First-principles data

At the HSE06 on r2SCAN geometries level, an In atom (bonded to 4 O; to 6 O without the defect; 3.71 Å from the defect) at interstitial H (charge +1; as a hydroxyl; nearest metals Zn at 2.6 Å, Zn at 2.6 Å, Zn at 2.7 Å, In at 2.9 Å and Ga at 3.1 Å) in a-InGaZnO4 cooled at a rate of 270 × 10¹² K/s (remark: such values missed their lab check, which had only other elements; a learned potential made the glass) shows a quadrupole coupling C_Q of ¹¹⁵In of 260 MHz.
At the HSE06 ΔSCF on r2SCAN geometries level, Si on the Al site neighboring an O monovacancy in corundum (alumina) (charge +1, atom: O with 1 Si at 1.80 Å and 3 Al at 1.89 to 2.06 Å, 1.8 Å from the defect) (remark: such values missed their lab check) shows a core-level O 1s binding-energy shift (relative to the perfect crystal) of 0.55 eV.
According to r2SCAN meta-GGA, wurtzite AlN with In on 4.17% of the cation sites and Gd on 4.17% of the cation sites (stress-free, one quasi-random Al44In2Gd2N48 cell) has a longitudinal sound speed along c at open circuit of 9.94 km/s.
At the r2SCAN meta-GGA level, an In atom (bonded to 5 O; 3.65 Å from the defect) at an O vacancy (charge +2; the missing O was bonded to 2 In and 1 Ga; nearest metals In at 2.2 Å, In at 2.2 Å, Ga at 2.3 Å, Ga at 3.5 Å and Ga at 3.5 Å) in amorphous indium gallium oxide with an atomic In:Ga ratio of 1:1 (remark: not checked against measurements; a learned potential made the glass; without the cell's charged background, about 0.2 eV higher per unit of positive charge; with the core hole its sign may differ) shows an initial-state In 1s binding-energy shift (relative to its element's mean in the defect-free film) of 0.19 eV and an initial-state In 1s binding-energy shift (relative to the same atom without the defect) of 0.12 eV.
According to r2SCAN meta-GGA, a H interstitial defect in platinum (space group No. 225) (most stable site, H next to 4 Pt) (remark: run without spin, though r2SCAN would give the crystal moments) has a Bader charge of H of -0.03 e and a Bader volume of H of 2.1 Å³.
According to ωB97X-D3(BJ), gaseous Co(CO)(NO)(SMe2) (name: carbonyl(dimethyl sulfide)(nitrosyl)cobalt) has a Co-C distance (center to ligand) of 1.802 Å, a Co-N distance of 1.710 Å, a Co-S distance of 2.270 Å, a C-Co-N angle of 124 degrees, a C-Co-S angle of 109 degrees and a N-Co-S angle of 124 degrees.
At the transition-state theory on optB88-vdW//r2SCAN+rVV10 level, the reaction [CHO2]* + Ru(tmm)(CO)3 → [CHO2]Ru(tmm)(CO)2* + CO (Ru(tmm)(CO)3 = tricarbonyl(trimethylenemethane)ruthenium) at a full inhibitor layer of HCOOH (bound by HCOOH → CHO2* + ½ H2; 5.6 per nm²) on bare TiN(100) (1.78 nm² cell, gas at 10 Pa) (remark: not checked against measurements; from a constrained structure, not a true saddle; with estimated vibrations) shows a Arrhenius activation energy of the reaction from the adsorbed state (250 °C) of 2.28 eV, a log10 of the rate constant of the reaction from the adsorbed state in s⁻¹ (250 °C) of -8.8, a log10 of the reverse rate constant in s⁻¹ (250 °C) of 8.8 and a log10 of the reaction probability per collision (250 °C) of -21.1.
According to rev-vdW-DF2//r2SCAN+rVV10, the etch step CH3Cl(g) → CH3 (on 1 O and 1 Sr) + Cl (on 2 Sr) (CH3Cl breaking its C-Cl bond) on clean SrO-terminated (001) surface of tetragonal SrTiO3 (1.21 nm² cell) (remark: not checked against measurements) has an adsorption energy before reaction (negative if bound) of -0.40 eV and a reaction energy (from the separated reactants to the product) of -1.72 eV.
At the DFT-LDA level, Al-doped m-Hf0.5Zr0.5O2 (P21/c), 6.25 cat% Al, with 1.56% compensating O vacancies (stress-free, one quasi-random Hf15Zr15Al2O63 cell) (remark: not checked against measurements) shows a calculated band gap (counting any defect levels) of 3.68 eV.
At the RPBE//rev-vdW-DF2 level, the elementary step *Ni(acac)2 → *Ni(acac) + *acac on the Ni(111) facet (acac: acetylacetonate) (remark: this method puts whole depositions too far uphill) shows a reaction energy (each species adsorbed separately) of -0.87 eV.
At the LAK level, lutetium dodecaboride (space group No. 225) (r2SCAN structure) shows a mean Fermi velocity of 11.3 ×10⁵ m/s.
At the r2SCAN meta-GGA level, NbNiAs2 (space group No. 62) (r2SCAN structure, axes b < a < c) shows a ballistic conductance per area (across the (001) plane) of 0.260 ×10¹⁵ S/m², a ballistic conductance per area (across the (100) plane) of 0.306 ×10¹⁵ S/m², a ballistic conductance per area (across the (010) plane) of 0.329 ×10¹⁵ S/m², a ballistic conductance per area (across the (110) plane) of 0.323 ×10¹⁵ S/m², a ballistic conductance per area (across the (101) plane) of 0.304 ×10¹⁵ S/m² and a ballistic conductance per area (across the (011) plane) of 0.325 ×10¹⁵ S/m².
According to binary-encounter-Bethe (BEB) theory on Hartree-Fock orbitals with an ωB97M-V threshold, gaseous IrCp(CO) (name: carbonyl(cyclopentadienyl)iridium) (remark: not checked against measurements; Hartree-Fock's electronic state may differ from DFT's; a ground state's spin is unsure) has an electron-impact ionization rate coefficient (Maxwellian electrons, kT = 2 eV) of 9.6e-16 m³/s, an electron-impact ionization rate coefficient (Maxwellian electrons, kT = 3 eV) of 5.5e-15 m³/s, an electron-impact ionization rate coefficient (Maxwellian electrons, kT = 5 eV) of 2.9e-14 m³/s and an electron-impact ionization rate coefficient (Maxwellian electrons, kT = 10 eV) of 1.3e-13 m³/s.
At the transition-state theory on r2SCAN+rVV10 level, the etch step (*Ge)(*GeH)(*Si)SiH + HF(g) → (*Ge)(*GeH)(*Si)SiF + H2(g) (HF replacing H) on Si0.5Ge0.5(100)-(2×1), with one H on each dimer atom (at a site where one Si atom starts bonded to H at 1.49, Si at 2.36, Ge at 2.40, Ge at 2.45 Å, 1.22 nm² cell) (remark: this method missed its lab check on barriers; one random arrangement of the alloy) shows a log10 of the rate of crossing the barrier in s⁻¹ (from the gas at 1 Torr, per free site, 25 °C) of -14.0, a log10 of the rate of crossing the barrier in s⁻¹ (from the gas at 1 Torr, per free site, 250 °C) of -6.6, a log10 of the rate of crossing the barrier in s⁻¹ (from the gas at 1 Torr, per free site, 600 °C) of -2.5, a log10 of the rate constant of crossing the barrier in s⁻¹ (from the adsorbed state, 25 °C) of -8.5 and a log10 of the rate constant of crossing the barrier in s⁻¹ (from the adsorbed state, 250 °C) of 0.3.
At the PBEsol + Landauer transport level, W substituting for Al at the (101)[010] symmetric tilt grain boundary in θ-CuAl2 (1.08 solute atoms per nm²) (remark: the same calculation in r2SCAN missed its lab check on pure metals' clean boundaries; a lower structure of the clean boundary exists; may not be converged) shows a specific resistance added to the clean boundary's of 0.166 fΩ m², a specific resistance of 0.803 fΩ m², a mean electron reflection probability of 44.8 % and a Landauer conductance per area of 0.5583 ×10¹⁵ S/m².
At the HSE06 hybrid DFT level, a substitutional B dopant neighboring a C interstitial defect in diamond cubic silicon (in its lowest form at each charge) (remark: a charge isn't stable at this strain) shows a transition level above the valence band top at -2% biaxial strain in the (001) plane in the most favourable orientation (0/-1) of 0.914 eV, a transition level above the valence band top at +2% biaxial strain in the (001) plane in the most favourable orientation (0/-1) of 0.862 eV and a transition level above the valence band top at +1% strain under uniaxial stress along [110] in the most favourable orientation (0/-1) of 1.059 eV.